Calculated properties

According to r2SCAN meta-GGA, an In atom (with a share of the trapped electrons; neighbours O at 2.04, 2.29, 2.41 and 2.55 Å; nearest metal In at 2.98 Å; 2.51 Å from the defect) at interstitial H (charge -1; as a hydroxyl; nearest metals In at 2.5 Å, In at 2.6 Å, In at 2.7 Å, In at 2.7 Å and In at 3.0 Å) in amorphous In-Ga-Zn oxide (In:Ga:Zn = 10:1:1) (remark: a learned potential made the glass; it may ionize in a larger cell; metals trap two of the electrons, and in HSE06 such forms are almost never as stable as charge +1; includes a lasting rearrangement of the glass) has an increase in s-electron count within the atomic sphere relative to the same atom without the defect of 0.23.
At the DD-r²SCAN level, F in an interstitial position neighboring O in an interstitial position in diamond cubic Si (net spin 0 μB at charge +1 and 1 μB at charge 0) (remark: one charge is never the lowest (negative U)) shows an ε(0/+) − Ev of 0.99 eV and an Ec − ε(0/+) of 0.16 eV.
According to HSE06 ΔSCF on r²SCAN geometries, a Ga atom (neighbours O at 1.78, 1.84, 1.88 and 1.95 Å; nearest metal Ga at 2.76 Å; 2.45 Å from the defect) at an O vacancy (charge +2; the missing O was bonded to 1 In and 2 Ga; nearest metals Ga at 2.1 Å, Ga at 2.4 Å, In at 2.5 Å, Ga at 3.6 Å and Ga at 3.6 Å) in amorphous In-Ga oxide (In:Ga = 1:5) (remark: not checked against measurements; a learned potential made the glass; includes a lasting rearrangement of the glass; without the cell's charged background, about 0.2 eV higher per unit of positive charge) has a Ga 2p BE shift vs. mean Ga BE of the defect-free film of 0.62 eV.
According to HSE06 hybrid DFT, a Nb dopant on a Hf site neighboring a Si dopant on a Hf site in monoclinic HfO₂ (P2₁/c) (charge 0, spin 1/2, about C1 symmetry, nucleus: Hf with 7 O at 2.05 to 2.25 Å, 3.42 Å from the atom with the most spin) (remark: hardly checked against measurements for such a metal; the isotropic part lacks core polarization) has an isotropic hyperfine coupling constant of ¹⁷⁷Hf of 12.2 MHz and a ¹⁷⁷Hf anisotropic hyperfine parameter b (A∥ = a + 2b) of -0.27 MHz.
According to rev-vdW-DF2, substitutional Sc replacing one Si atom at a depth of 5.1 Å beneath the Si-terminated C49-TiSi₂(021) surface (axes a < c < b) (remark: the real surface would probably be partly covered by its own adatoms) has a Sc height above the topmost atoms of the clean surface of -5.02 Å, an off-site relaxation distance of scandium of 0.07 Å, a Sc–Si NN distance of 2.63 Å, a Sc–Ti NN distance of 2.76 Å, an atoms-in-molecules (AIM) charge of scandium of 1.22 e and a maximum host-atom displacement of 0.17 Å.
At the r²SCAN+rVV10 on rescaled rev-vdW-DF2 geometries level, outward diffusion of H at the stepped Rh(211) surface (the most weakly bound atom of an adsorbed layer of 9.9 H atoms/nm² (7 per cell), with the others left on the surface, from its most stable site up to 2.15 Å deep to that on the surface) (remark: not checked against measurements; the slab may have a lower magnetic state; the saddle leads to a state with another adatom moved) shows a zero-point-exclusive overall barrier height of 0.15 eV.
At the r2SCAN meta-GGA level, an O atom (bonded to 4 Zn; 2.88 Å from the defect) at an O vacancy with one H 2.4 Å away (charge -1; as H on metal; the missing O was bonded to 4 Zn; the metals nearest to the vacant site are Zn at 1.6 Å, Zn at 1.6 Å, Zn at 1.8 Å, Zn at 2.3 Å and Zn at 3.2 Å) in amorphous Ga-Zn-O with Ga:Zn = 1:5 (remark: not checked against measurements; a learned potential made the glass; the structure isn't a minimum in HSE06; it may ionize in a larger cell; metals trap two of the electrons, and in HSE06 such forms are almost never as stable as charge +1; without the cell's charged background, about 0.2 eV higher per unit of positive charge; with the core hole its sign may differ) shows an O 1s XPS binding energy shift (initial-state approximation) referenced to the mean of all O sites in the defect-free film of 0.08 eV and an O 1s binding energy shift in the initial-state approximation, relative to the same atom without the defect of 0.01 eV.
According to PBE0-D3(BJ)/SMD//B3LYP-D4, the aqueous cleavage of the Si-N bond of Si(NH2)F2-N(SiH3)2 (a cluster model of silicon nitride) by F⁻ with NH4⁺ (3 further explicit waters, etchant at 1 mol/L, its parts already together, associative path) (remark: this method missed its lab check) has a relative Gibbs energy of TS4 (hydrogen transfer, 25 °C, separated reactants taken as zero) of -19.4 kJ/mol, a free energy of the adduct INT4 relative to the isolated reactants at 25 °C of -17.4 kJ/mol, a Gibbs energy change from the separated reactants to the fifth transition state (Si–N bond rupture) at 25 °C of -6.3 kJ/mol and a relative free energy of the product complex (PC) at 25 °C, with the sum of the isolated reactants set to zero of -58.8 kJ/mol.
According to r²SCAN+rVV10 with HSE06 band edges, a Pb dopant on an As site in alpha-As₂Te₃ (on the 4i site with 3 Te neighbours at a mean 2.67 Å, in the growth that favours it most, with chemical potentials relative to the elements of -0.97 eV for Pb and -0.02 eV for As) (remark: not converged with the cell's size; not checked against measurements) has an E_form at the VBM (q = +1) of 0.52 eV.
At the harmonic transition-state theory on rev-vdW-DF2 level, the reaction MoO2(acac)2* → MoO2(CH3C(O)CC(CH3)O)(acac)* + H* on Mo(110) precovered with 1.1 acac per nm² (1.75 nm² cell, acac: acetylacetonate) (remark: this method missed its lab check on clean surfaces' barriers; the barrier may be far too high, as the path may not begin at the reactant's lowest pose; the search may have missed a lower arrangement of the layer; may be too fast, as any rise to the separated fragments isn't counted) shows a log10 of the probability of reaction per impinging gas molecule at 300 °C, provided the layer does not block it of 0.0.
At the rev-vdW-DF2 level, the band of the wag of CH2 bonded to C and N (mixed with the umbrella of CH3 bonded to C; the lower in wavenumber of 2 such; one mode per cell) at the reacting site after the step O-H* + SiMe3(NEt2) → O-SiMe2(NEt2)* + CH4 on α-cristobalite SiO2(101) with 4.9 single silanols per nm² (1.6 nm² cell) (remark: not checked against measurements; the product may have lower forms) shows an IR intensity per cell from the dynamic dipole normal to the surface of 2.7 km/mol.
At the rev-vdW-DF2 level, an ordered monolayer of the carboxylic acid C12H22O2 (R-COOH → RCOO* + H*, R = undec-10-enyl, H* on a surface anion) on unfunctionalized GaN(101̄0) (2.43 molecules per nm², 2 per cell) shows a number of gauche torsions along the tails, Ng of 0 per cell, an average number of bonds to the surface of 2 per molecule and an average O(molecule)–Ga(surface) bond distance of 1.99 Å.